Computed values

At the r²SCAN level, Sc2InAl [I4/mmm] shows a magnetic moment of 0.0 Bohr magnetons per atom. At the r²SCAN level, Ni6SnZn [P-6m2, hexagonal] shows a magnetic moment of 0.0 Bohr magnetons per atom. According to r²SCAN, AmK5Mo4O16 [P2/m, monoclinic] has a magnetic moment of 0.2 Bohr magnetons per atom. According to r²SCAN, CaGeO6Pt [P-31c, trigonal] has a magnetic moment of 0.0 Bohr magnetons per atom. According to r2SCAN+U, FeO8V3Zn2 [R-3m, rhombohedral] has a magnetic moment of 0.1 Bohr magnetons per atom. At the r²SCAN level, AgO8S2Zn [C2/m, monoclinic] shows a magnetic moment of 0.0 Bohr magnetons per atom. At the r2SCAN+U level, FeMgO6Sr2 [Fm-3m, cubic] shows a magnetic moment of 0.4 Bohr magnetons per atom. At the r²SCAN level, La2NiNpS5 [Cmc21, orthorhombic] shows a magnetic moment of 0.0 Bohr magnetons per atom. According to r²SCAN, Pa2Se7U2 [Imm2, orthorhombic] has a magnetic moment of 0.0 Bohr magnetons per atom. According to r2SCAN+U, CoNiO6Sr2 [I4/mmm, tetragonal] has a magnetic moment of 0.3 Bohr magnetons per atom. At the r2SCAN+U+rVV10 level, ordered Hf0.5Ti0.5I3 [C2/m, monoclinic] shows a magnetic moment of 0.0 Bohr magnetons per atom. According to r²SCAN, Li2Mo2O10Pu [P-1, triclinic] has a magnetic moment of 0.1 Bohr magnetons per atom. According to r2SCAN+rVV10, EuGe2I6 [C2/m, monoclinic] has a magnetic moment of 0.8 Bohr magnetons per atom. According to r2SCAN+U+rVV10, AgBr6NaV [C2, monoclinic] has a magnetic moment of 0.1 Bohr magnetons per atom. According to r2SCAN+U+rVV10, CdF8H2Mn [C2/m, monoclinic] has a magnetic moment of 0.2 Bohr magnetons per atom. At the r²SCAN level, Co2Hf7Sn2 [Imm2, orthorhombic] shows a magnetic moment of 0.0 Bohr magnetons per atom.